Computed values

Crystal  Symmetry  Theory  Bulk modulus [GPa]
CoHf2  Fm-3m, no. 225  GGA-PBEsol  136
Al3AsSb2  Cm, no. 8  PET-OMat-S (machine-learned potential)  54